Simulation summary

## LiYHfS4 (Imma)
r2SCAN results
E_f: -1.99 eV atom⁻¹

## Co3Y5 (I4/mcm, no. 140)
r2SCAN results
average Bader volume per Y atom: 19.2 Å^3
average Bader volume per Co atom: 29.4 Å^3

## OsMg2Li3O6 (C2/m, no. 12)
r2SCAN results
average QTAIM charge of Li: 0.91 e
average QTAIM charge of Mg: 1.75 e
average QTAIM charge of Os: 2.24 e
average QTAIM charge of O: -1.41 e

## C12H14N2NiO4 (C2/c)
r²SCAN+rVV10 results
hole mass along the b-axis: 10 m_0
hole effective mass along c: 22 m_0